Calculated properties

## cubic Al3 Ga1 P4 (No. 215), substitutional erbium on the gallium site, alloy with an ordered atomic arrangement
DD-RSH-CAM results
minimum Er–P interatomic distance in charge state 0: 2.62 Å
displacement of Er from the lattice site in charge state 0: 0.03 Å